1. cubic Si (space group Fd-3m), recoil event initiated on the silicon sublattice, PKA bonded to 4 Si, 144-atom supercell, T = 0 K, recoil about 3° off [111] and 3° from the direction to a bonded neighbor, impact parameter 0.1 Å with the Si atom 2.4 Å ahead, single trajectory at a PKA energy of 13.1 eV: r2SCAN molecular dynamics recoil atom kinetic energy after 3.58 fs 12.01 eV, recoil atom kinetic energy after 4.82 fs 10.97 eV, recoil atom kinetic energy after 7.51 fs 7.35 eV, recoil atom kinetic energy after 11.07 fs 2.04 eV, recoil atom kinetic energy after 16.54 fs 0.09 eV, recoil atom kinetic energy after 25.19 fs 0.67 eV